{"formula": "γ-disodium tetrafluoroberyllate", "xc": "r2SCAN+rVV10", "lowest optical vibration at Γ [cm⁻¹]": 59, "highest vibration at Γ, without the longitudinal shift [cm⁻¹]": 866}
{"formula": "Cu₃Na₃P₂", "sg": "#164", "xc": "r2SCAN+rVV10", "lowest optical vibration at Γ [cm⁻¹]": -94, "highest vibration at Γ, with the longitudinal shift [cm⁻¹]": 417}
{"formula": "Pb₄CdCs₂", "sg": "#44", "xc": "r2SCAN+rVV10", "lowest optical vibration at Γ [cm⁻¹]": 21, "highest vibration at Γ, with the longitudinal shift [cm⁻¹]": 151}
{"formula": "Sn₂CdBr₆", "sg": "#12", "xc": "r2SCAN+rVV10", "lowest optical vibration at Γ [cm⁻¹]": 27, "highest vibration at Γ, with the longitudinal shift [cm⁻¹]": 179, "mean frequency of the polar vibrations [cm⁻¹]": 42}
{"formula": "IrSr₂SiC₆", "sg": "#187", "xc": "DFT (PBEsol)", "lowest optical vibration at Γ [cm⁻¹]": 59, "highest vibration at Γ, without the longitudinal shift [cm⁻¹]": 1465}
{"formula": "CdBa₂As₂", "sg": "#36", "xc": "r2SCAN+rVV10", "lowest optical vibration at Γ [cm⁻¹]": 58, "highest vibration at Γ, with the longitudinal shift [cm⁻¹]": 191}
{"formula": "Al₂Pt₃La", "sg": "#191", "xc": "r2SCAN meta-GGA", "lowest optical vibration at Γ [cm⁻¹]": 18, "highest vibration at Γ, without the longitudinal shift [cm⁻¹]": 371}
{"formula": "Mg₅Li₂Ge₂Te₈", "sg": "#164", "xc": "r2SCAN+rVV10", "lowest optical vibration at Γ [cm⁻¹]": 23, "highest vibration at Γ, with the longitudinal shift [cm⁻¹]": 363, "mean frequency of the polar vibrations [cm⁻¹]": 43}
{"formula": "CuAgLu₂Te₄", "sg": "#156", "xc": "r2SCAN+rVV10", "lowest optical vibration at Γ [cm⁻¹]": 21, "top vibration frequency [cm⁻¹]": 182}
{"formula": "ScSF", "sg": "#59", "xc": "r2SCAN+D4", "lowest optical vibration at Γ [cm⁻¹]": 113, "highest vibration at Γ, with the longitudinal shift [cm⁻¹]": 513}
{"formula": "Hf₂GeN₂I₄", "sg": "#38", "xc": "r2SCAN+D4", "lowest optical vibration at Γ [cm⁻¹]": -63, "highest vibration at Γ, with the longitudinal shift [cm⁻¹]": 656}
{"formula": "KSnCl3", "sg": "R3c", "xc": "r2SCAN+rVV10", "lowest optical vibration at Γ [cm⁻¹]": 47, "highest vibration at Γ, with the longitudinal shift [cm⁻¹]": 269, "mean frequency of the polar vibrations [cm⁻¹]": 106}
{"formula": "Bi2UO6", "sg": "P-3m1", "xc": "r2SCAN+rVV10", "lowest optical vibration at Γ [cm⁻¹]": 65, "highest vibration at Γ, with the longitudinal shift [cm⁻¹]": 704, "mean frequency of the polar vibrations [cm⁻¹]": 115}
{"formula": "La₂SiCl₂", "sg": "#166", "xc": "r2SCAN+D4", "lowest optical vibration at Γ [cm⁻¹]": 75, "highest vibration at Γ, with the longitudinal shift [cm⁻¹]": 308, "mean frequency of the polar vibrations [cm⁻¹]": 151}
{"formula": "K₄Si₃B₃O₁₂Cl", "sg": "#218", "xc": "r2SCAN+rVV10", "lowest optical vibration at Γ [cm⁻¹]": 35, "highest vibration at Γ, with the longitudinal shift [cm⁻¹]": 1169}
{"formula": "AgTlSe", "sg": "#129", "xc": "r2SCAN+rVV10", "lowest optical vibration at Γ [cm⁻¹]": 33, "top vibration frequency [cm⁻¹]": 149}